Simulation summary

compound, symmetry, case, method, remark, "d(P–H) at the defect (64-atom host supercell, 1 k-point) [Å]"
zinc telluride, "F-43m, cubic", "(P_Te–H_i) defect complex, q = 0, C3v", HSE06 at r2SCAN's lattice, "the defect has a further local mode, which wasn't calculated", 1.426